Relaxed structures from a DFT study of these cases:
- bulk polar (Pca21) Hf0.5Zr0.5O2; ordered alloy, stress-free
- bulk rock-salt TiN; stress-free
- a shorted capacitor of polar (Pca21) Hf0.5Zr0.5O2 (001) between Ti-ended TiN(111) electrodes; 8 cation planes thick, ordered alloy, rock-salt TiN strained to fit the film, abrupt single-domain model

They can include metastable forms, forms that only their symmetry keeps from distorting, and reference structures, such as a clean host or a free molecule. Many lattices were held, and may come from another functional. Learned potentials proposed many of the starting structures, and made any amorphous part.

A periodic stack of film and electrode (24 Hf, 30 N, 95 O, 40 Ti and 24 Zr atoms), relaxed in r2SCAN+rVV10 with its third lattice vector free:
213
Lattice="5.2453 0 0 0.0046 15.1053 0 0.9023 -7.6338 29.8773" pbc="T T T"
Zr 2.606 12.522 0.045
O 0.832 1.457 0.709
O 3.489 5.891 0.676
O 0.861 6.523 0.729
O 3.457 0.787 0.807
O 3.507 10.92 0.799
O 0.868 11.485 0.763
O 4.104 3.445 1.041
O 1.47 3.881 1.053
O 4.126 8.502 1.114
O 1.476 13.911 1.1
O 1.484 8.898 1.213
O 4.152 13.554 1.183
Hf 0.212 2.479 2.407
Zr 2.837 4.853 2.4
Zr 2.846 -0.195 2.493
Hf 0.247 7.528 2.469
Zr 2.857 9.876 2.504
Hf 0.232 12.547 2.467
O 4.594 0.835 3.242
O 1.944 1.491 3.183
O 4.601 5.85 3.181
O 1.974 6.522 3.195
O 4.631 10.877 3.245
O 1.994 11.573 3.206
O 3.885 3.483 3.649
O 1.246 3.849 3.655
O 3.921 8.494 3.71
O 1.276 8.882 3.745
O 3.913 13.534 3.728
O 1.257 13.915 3.708
Hf 5.136 -0.209 4.997
Zr 2.515 2.472 4.96
Hf 5.138 4.82 4.952
Zr 2.524 7.5 5.004
Hf 5.151 9.854 5.014
Zr 2.527 12.543 5.013
O 3.377 0.767 5.692
O 0.765 1.468 5.725
O 3.394 5.798 5.688
O 0.758 6.499 5.718
O 3.389 10.831 5.707
O 0.768 11.535 5.744
O 4.103 3.448 6.219
O 1.457 3.844 6.215
O 4.097 -1.585 6.265
O 1.451 -1.192 6.253
O 4.101 8.481 6.26
O 1.461 8.869 6.269
Zr 2.847 -0.2 7.523
Hf 0.23 2.484 7.504
Zr 2.849 4.817 7.505
Hf 0.237 7.513 7.519
Zr 2.854 9.868 7.533
Hf 0.238 12.559 7.531
O 4.61 0.794 8.234
O 1.985 1.507 8.215
O 4.608 5.833 8.241
O 1.989 6.531 8.221
O 1.999 11.578 8.228
O 4.623 10.862 8.253
O 3.92 -1.574 8.795
O 1.275 -1.178 8.789
O 3.915 3.458 8.768
O 1.272 3.857 8.758
O 3.925 8.496 8.792
O 1.281 8.881 8.795
Hf 5.144 4.816 10.026
Zr 2.53 7.507 10.049
Hf 5.149 9.845 10.05
Zr 2.52 -2.539 10.062
Hf 5.122 -0.212 10.054
Zr 2.518 2.454 10.054
O 0.721 1.498 10.732
O 3.386 0.771 10.771
O 3.403 5.818 10.759
O 0.768 6.504 10.784
O 3.408 10.848 10.774
O 0.776 11.531 10.758
O 4.079 -1.572 11.34
O 1.434 -1.19 11.313
O 4.087 3.468 11.297
O 1.448 3.866 11.291
O 4.114 8.484 11.331
O 1.472 8.873 11.33
Hf 5.477 -2.572 12.549
Hf 5.484 2.522 12.541
Zr 2.877 4.831 12.578
Hf 5.504 7.497 12.579
Zr 2.885 9.858 12.58
Zr 2.824 -0.236 12.665
O 1.965 1.547 13.11
O 4.62 5.846 13.346
O 1.996 6.522 13.339
O 4.647 10.82 13.338
O 1.995 11.552 13.305
O 4.536 0.908 13.442
O 3.985 -1.708 13.844
O 1.193 -1.184 13.803
O 3.985 3.49 13.833
O 1.352 3.837 13.829
O 3.993 8.459 13.874
O 1.363 8.887 13.883
Zr 2.596 2.318 14.967
Zr 2.454 -2.431 15.071
Hf 4.854 -0.223 15.13
Hf 5.194 4.703 15.14
Zr 2.533 7.509 15.137
Hf 5.145 9.797 15.104
O 0.982 1.154 15.914
O 1.185 -3.912 16.038
O 3.829 -3.943 16.01
O 3.895 6.125 16.013
O 1.291 6.075 16.062
O 1.01 -1.436 16.283
O 1.397 3.52 16.333
O 3.762 1.243 16.427
O 1.229 8.643 16.41
O 3.904 8.637 16.39
O 3.744 -1.452 16.545
Zr 2.256 -0.013 17.173
Hf 5.225 7.202 17.33
Hf 5.13 -2.866 17.367
Hf 5.098 2.598 17.366
Zr 2.714 4.823 17.361
Zr 2.583 9.969 17.483
O 0.807 -4.464 18.625
O 3.457 -3.225 18.647
O 0.912 1.223 18.635
O 3.392 2.934 18.574
O 0.773 -1.639 18.809
O 3.368 -0.129 18.895
Ti 1.733 2.898 19.921
Ti 4.316 4.427 19.864
Ti 1.65 5.96 19.912
Ti 4.306 -4.68 19.953
Ti 1.679 -3.137 20.024
Ti 4.257 1.403 19.981
Ti 4.239 7.435 20.003
Ti 1.593 8.996 19.99
Ti 4.251 -1.638 20.061
Ti 1.609 -0.123 20.076
N 2.548 4.425 21.048
N 5.155 5.939 21.037
N 2.487 7.456 21.043
N 2.529 -4.647 21.124
N 5.154 -3.141 21.124
N 2.526 1.399 21.112
N 5.179 2.906 21.059
N 5.114 8.951 21.105
N 2.505 -1.624 21.167
N 5.116 -0.115 21.15
Ti 0.761 4.43 22.222
Ti 3.398 5.928 22.231
Ti 0.74 -4.635 22.318
Ti 3.405 -3.134 22.324
Ti 0.787 -1.635 22.349
Ti 3.408 -0.109 22.316
Ti 0.789 1.402 22.299
Ti 3.41 2.921 22.255
Ti 0.779 7.442 22.262
Ti 3.378 8.949 22.285
N 4.276 1.402 23.524
N 1.665 2.912 23.495
N 4.286 4.425 23.473
N 1.645 5.935 23.488
N 4.257 7.448 23.509
N 1.636 8.959 23.525
N 4.263 -4.646 23.551
N 1.648 -3.14 23.559
N 4.271 -1.625 23.561
N 1.646 -0.105 23.56
Ti 5.143 2.905 24.743
Ti 2.53 4.436 24.702
Ti 5.118 5.943 24.715
Ti 5.147 -6.155 24.764
Ti 2.526 -4.645 24.786
Ti 5.136 -3.14 24.818
Ti 2.525 -1.615 24.808
Ti 5.147 -0.112 24.81
Ti 2.538 1.393 24.775
Ti 2.511 7.445 24.75
N 3.427 2.923 25.9
N 0.811 4.425 25.88
N 3.385 5.927 25.902
N 5.981 7.451 25.95
N 3.369 -6.153 25.967
N 0.797 -4.636 25.981
N 3.413 -3.148 26.03
N 6.006 -1.608 26.002
N 3.394 -0.109 25.992
N 6.014 1.395 25.981
Ti 1.704 2.916 26.999
Ti 4.314 4.419 26.971
Ti 1.647 5.949 27.004
Ti 1.574 -6.138 27.109
Ti 4.312 -4.695 27.087
Ti 1.668 -3.102 27.069
Ti 4.279 -1.628 27.117
Ti 1.672 -0.108 27.143
Ti 4.228 1.426 27.117
Ti 4.185 7.432 27.068
O 5.224 3.002 28.19
O 2.599 4.452 28.165
O 2.352 7.377 28.341
O 5.123 -6.301 28.35
O 2.365 1.476 28.449
O 5.025 5.949 28.393
Zr 3.47 -5.214 29.812
Hf 6.084 -2.713 29.842
Zr 3.438 -0.127 29.819
Hf 6.005 7.361 29.784
Hf 6.108 2.227 29.874
